{"formula": "C6H18N2O6P2", "sg": "P21/c", "xc": "r2SCAN+rVV10", "average Bader volume of C [Å³]": 8.7, "average Bader volume of H [Å³]": 5.0, "average Bader volume of P [Å³]": 3.3, "average Bader volume of O [Å³]": 17.8, "average Bader volume of N [Å³]": 8.8}
{"formula": "Ta3AlN", "sg": "Cmcm, No. 63", "xc": "r²SCAN", "average Bader volume of Ta [Å³]": 16.2, "average Bader volume of Al [Å³]": 13.5, "average Bader volume of N [Å³]": 9.9}
{"formula": "LaIrPH", "sg": "P4/nmm, No. 129", "xc": "r²SCAN", "average Bader volume of La [Å³]": 20.9, "average Bader volume of Ir [Å³]": 17.5, "average Bader volume of P [Å³]": 17.8, "average Bader volume of H [Å³]": 9.6}
{"formula": "MnAl2Ge", "sg": "Cmcm, No. 63", "xc": "r²SCAN", "average Bader volume of Mn [Å³]": 17.2, "average Bader volume of Al [Å³]": 10.7, "average Bader volume of Ge [Å³]": 21.1}
{"formula": "Y6SiP2S3", "sg": "C2/m, No. 12", "xc": "r²SCAN", "average Bader volume of Y [Å³]": 15.3, "average Bader volume of Si [Å³]": 32.2, "average Bader volume of P [Å³]": 30.2, "average Bader volume of S [Å³]": 28.5}
{"formula": "Zr3Ti3GeSi2", "sg": "P-62m, No. 189", "xc": "r²SCAN", "average Bader volume of Zr [Å³]": 16.2, "average Bader volume of Ti [Å³]": 12.7, "average Bader volume of Ge [Å³]": 24.0, "average Bader volume of Si [Å³]": 24.7}
{"formula": "Zr3CoGa3", "sg": "C2/m, No. 12", "xc": "r²SCAN", "average Bader volume of Zr [Å³]": 16.1, "average Bader volume of Co [Å³]": 15.7, "average Bader volume of Ga [Å³]": 20.5}
{"formula": "Gd2AgSi3", "sg": "Imm2, No. 44", "xc": "r²SCAN", "average Bader volume of Gd [Å³]": 18.1, "average Bader volume of Ag [Å³]": 22.9, "average Bader volume of Si [Å³]": 20.8}
{"formula": "FrNbO3", "sg": "P-1", "xc": "r²SCAN", "average Bader volume of Fr [Å³]": 40.5, "average Bader volume of Nb [Å³]": 9.6, "average Bader volume of O [Å³]": 16.4}
{"formula": "Sc2ZrInB", "sg": "P4/mmm", "xc": "r²SCAN", "average Bader volume of Sc [Å³]": 12.2, "average Bader volume of Zr [Å³]": 17.5, "average Bader volume of In [Å³]": 39.3, "average Bader volume of B [Å³]": 19.9}
{"formula": "Y2Cu3InGa4", "sg": "P-4m2, No. 115", "xc": "r²SCAN", "average Bader volume of Y [Å³]": 16.3, "average Bader volume of Cu [Å³]": 16.9, "average Bader volume of In [Å³]": 21.3, "average Bader volume of Ga [Å³]": 18.6}
{"formula": "C30H32N2", "sg": "P-1", "xc": "r2SCAN+rVV10", "average Bader volume of C [Å³]": 10.4, "average Bader volume of H [Å³]": 6.9, "average Bader volume of N [Å³]": 11.7}
{"formula": "Ba6RhF", "sg": "C2/m, No. 12", "xc": "r2SCAN+rVV10", "average Bader volume of Ba [Å³]": 49.8, "average Bader volume of Rh [Å³]": 45.7, "average Bader volume of F [Å³]": 17.8}
{"formula": "Mg6ZnCoO8", "sg": "P4/mmm, No. 123", "xc": "r2SCAN+U", "average Bader volume of Mg [Å³]": 4.5, "average Bader volume of Zn [Å³]": 8.3, "average Bader volume of Co [Å³]": 8.7, "average Bader volume of O [Å³]": 13.3}
{"formula": "MgZn2O3", "sg": "P-3m1, No. 164", "xc": "r²SCAN", "average Bader volume of Mg [Å³]": 4.5, "average Bader volume of Zn [Å³]": 8.5, "average Bader volume of O [Å³]": 12.0}
{"formula": "2H-LiNbSe2", "xc": "r²SCAN", "average Bader volume of Li [Å³]": 3.6, "average Bader volume of Nb [Å³]": 14.9, "average Bader volume of Se [Å³]": 27.2}